DFT results

Mg2HgZnSe4 (I-42m)
functional: r2SCAN
r2SCAN-calculated ε_inf: 5.93

triclinic Cd5CuMg17S24Tl (P1, #1)
functional: r²SCANh
net spin moment: 0.00 μB/atom

Ta2WC3 (P-3m1)
functional: r2SCAN
net spin moment: 0.00 μB/atom

MgGe2Te2 (P-3m1), neutral Ge vacancy
functional: r²SCAN+rVV10
net magnetic moment of the vacancy supercell relative to the pristine supercell: 0.00 μB

rhombohedral HLaO2SeSr (R-3m, #166)
functional: QSGW with the vertex
fundamental gap from vertex-corrected quasiparticle self-consistent GW: 4.25 eV
minimum direct band gap from QSGW with vertex corrections: 4.25 eV

Cd2AlTaO6 (P21/c)
functional: HSE06
calculated band gap: 4.09 eV

Sc2Hf5Nb3C10 (C2/m), (71-1) surface
functional: r2SCAN
surface energy σ: 1.68 J/m2

orthorhombic Hf-Ni-Pt compound Hf3NiPt2 (Pnma, #62)
functional: r2SCAN
formation energy from the elements: -0.94 eV per atom

orthorhombic Hf-Cu-Au compound Hf4CuAu3 (Pmm2, #25)
functional: r2SCAN
formation energy from the elements: -0.36 eV per atom

monoclinic silver tantalum oxide (Ag2Ta4O11) (C2/c, #15)
functional: r2SCAN
net spin moment: 0.00 μB/atom

cubic sodium barium aluminum oxide (NaBa2AlO4) (P213, #198)
functional: r2SCAN
net spin moment: 0.00 μB/atom

monoclinic AuBr28C15Hf30SbTe (Cm, #8)
functional: r2SCAN
net spin moment: 0.00 μB/atom

PtBiSb (P3m1)
functional: r²SCAN+D4
compression modulus: 46 GPa

orthorhombic Li-Ni-Sn compound LiNiSn (Pmmn, #59), (113) facet, ISPIN = 1
functional: r2SCAN
workfunction: 3.81 eV

orthorhombic scandium titanium nitride (ScTi2N3) (Immm, #71), (103) facet
functional: r2SCAN
workfunction: 2.46 eV

tetragonal CuNa2S4Sb (I-4, #82)
functional: HSE06
calculated direct band gap: 1.88 eV
calculated band gap in the presence of spin-orbit coupling: 1.88 eV